At the r2SCAN+D3 level, YOBr in Cmcm shows a formation energy of -3.2 eV per atom.

According to DFT-PBE, La2MgNiO6 in R-3 has a formation energy of -2.5 eV per atom.

According to DFT-r2SCAN, Tl3MnFeS4 in P1 has a formation energy of -0.6 eV per atom.

At the r2SCAN+U level, FeSbO4 in P-42_1m shows a formation energy of -1.7 eV per atom.

At the r2SCANh level, delafossite LuAgO2 shows a formation energy of -2.5 eV per atom.

According to DFT-r2SCAN, NbMo2B6 in P6/mmm has a formation energy of -0.4 eV per atom.

According to DFT-r2SCAN, Ni4BeB in I422 has a formation energy of -0.3 eV per atom.

According to DFT-r2SCAN, Rb2MnCl4 in I4/mmm has a formation energy of -2.0 eV per atom.

According to r2SCAN+U, CaNi(SeO3)2 in C2/c has a formation energy of -1.6 eV per atom.

At the HSEsol level, Cs2AuCl4 in Cmmm shows a formation energy of -1.4 eV per atom.

At the r2SCAN+rVV10 level, spinel CdIn2Se4 in Fd-3m shows a formation energy of -0.7 eV per atom.

According to DFT-PBE, Na3SbO3 in P-3 has a formation energy of -1.5 eV per atom.

At the DFT-r2SCAN level, Sr2BiRuO6 in P2_1/c shows a formation energy of -2.0 eV per atom.

At the DFT-r2SCAN level, Ba3VN3 in P63/m shows a formation energy of -1.0 eV per atom.

According to DFT-PBE, Ag4GeTe3 in P63/mmc has a formation energy of 0.0 eV per atom.

At the DFT-PBE level, Sr2UTe3 in C2/m shows a formation energy of -1.2 eV per atom.

According to DFT-r2SCAN, Rb2TlPdCl5 in Pmma has a formation energy of -1.5 eV per atom.

According to DFT-r2SCAN, K2PtS in P-3m1 has a formation energy of -0.8 eV per atom.

At the r2SCAN+U level, Mg3VO4 in Cmmm shows a formation energy of -2.8 eV per atom.

At the DFT-PBE level, TcMnAl2 in Fm-3m shows a formation energy of -0.3 eV per atom.

At the r2SCAN+U+rVV10 level, NaMnPO4·H2O in Pmn2_1 shows a formation energy of -2.0 eV per atom.

At the DFT-r2SCAN level, WMn6Ir6 in I4/mmm shows a formation energy of -0.4 eV per atom.

At the DFT-r2SCAN level, K2CoH7 in P4_2nm shows a formation energy of -0.2 eV per atom.

At the DFT-r2SCAN level, Pa2GeAs2 in P4/nmm shows a formation energy of -1.0 eV per atom.

According to DFT-r2SCAN, olivine LiScGeO4 has a formation energy of -2.7 eV per atom.

According to r2SCAN+rVV10, CsKAg2Cl4 in I-4 has a formation energy of -1.4 eV per atom.

At the DFT-PBE level, Cu2FeS6 in Pnnm shows a formation energy of -0.2 eV per atom.

At the DFT-HSE06 level, Y2Ti2O5Se2 in I4/mmm shows a formation energy of -3.0 eV per atom.

According to DFT-r2SCAN, Pt3Tl4Bi2 in I4/mcm has a formation energy of -0.1 eV per atom.

At the r2SCAN+U level, MgFeF6 in Cmmm shows a formation energy of -2.7 eV per atom.

At the DFT-r2SCAN level, BaCuGe3 in I4mm shows a formation energy of -0.4 eV per atom.

At the DFT-r2SCAN level, Th6Mn23 in Fm-3m shows a formation energy of 0.0 eV per atom.